freestanding HfO₂ membrane with (111) faces and 5 cation layers, derived from the centrosymmetric Pbcn polymorph, indexed on a 4.9 × 5.7 × 5.2 Å cell, at -1.5% biaxial strain, bare
functional: one-shot HSE06 on r²SCAN+rVV10 orbitals and geometries
remark: not checked against measurements
bulk energy change from the unstrained monoclinic (P21/c) phase to the parent crystal at the slab's strain: 87.6 meV per cation

amorphous SiO₂ with 4.1 OH per 100 Å² of surface, reaction Hthd → thd* + H* (by O-H scission, opening one of the surface's Si-O bonds; Hthd = 2,2,6,6-tetramethyl-3,5-heptanedione (enol)), 1.45 nm² cell, gas at 10 Pa
functional: transition-state theory on rev-vdW-DF2//r²SCAN+rVV10
remark: this method missed its lab check on sticking probabilities; one patch of a glass that a learned potential made; the slab has a lower form; with estimated vibrations
log10 of the rate constant from the adsorbed state in s⁻¹ at 250 °C: -1.4

epsilon1-Cu₃Ge (Pmmn), r2SCAN structure, axes a < c < b
functional: GGA-PBEsol
average Fermi velocity: 9.21 ×10⁵ m/s

hydroxylated α-Al2O3(0001), with 15.3 bridging OH per nm², reaction O-H* + Hf(NEtMe)4 → O-Hf(NEtMe)3* + HNEtMe (first ligand exchange), 1.37 nm² cell
functional: RPBE//r²SCAN+rVV10
remark: not checked against measurements; includes a rearrangement after desorption; other bonds change too
E_des of the gaseous product: -1.82 eV

Ga₂O₃ in the amorphous phase, O atom (bonded to 3 Ga; 3.43 Å from the defect) at interstitial H (charge -1; as a hydroxyl; nearest metals Ga at 2.4 Å, Ga at 2.4 Å, Ga at 2.5 Å, Ga at 2.8 Å and Ga at 3.2 Å)
functional: r²SCAN
remark: such values missed their lab check; a learned potential made the glass; metals trap two of the electrons, and in HSE06 such forms are almost never as stable as charge +1; includes a lasting rearrangement of the glass
C_Q(¹⁷O): 3.98 MHz
asymmetry parameter η of the electric field gradient tensor: 0.67

In-Ga-Zn oxide (amorphous, 1:3:2 metal atomic ratio), O atom (neighbours Ga at 1.83 Å (which has 4 O), Ga at 1.89 Å (4 O), Zn at 2.01 Å (4 O)), defect-free, quenched sample 4
functional: r²SCAN ΔSCF
remark: not checked against measurements; a learned potential made the glass
O 1s XPS binding energy shift vs. the mean over O atoms in the defect-free film: 0.15 eV

the reaction BHCl* → BH* + Cl* on Ni(111)
functional: rev-vdW-DF2
remark: this method missed its lab check; the saddle has no imaginary mode on a rigid slab
Ea from the adsorbed reactant: 0.46 eV

the reaction Si2H6* + Cl* → SiH3SiH2* + HCl* on Mo(110) precovered with 8.9 Cl per nm², 1.12 nm² cell
functional: harmonic transition-state theory on r²SCAN+rVV10//rev-vdW-DF2
remark: the same calculation in rev-vdW-DF2 missed its lab check on clean surfaces' barriers; an adsorbed state may be short-lived; the layer rearranges into a higher form than its reference, and a lower one may exist; only an estimate, as no saddle converged
log10 k_fwd (s⁻¹ per site, unit coverages) at 200 °C: -5.5
log10 k_fwd (s⁻¹ per site, unit coverages) at 300 °C: -2.6
log10 k_fwd (s⁻¹ per site, unit coverages) at 400 °C: -0.5
log10 kb (s⁻¹ per site, unit coverages) at 300 °C: 5.4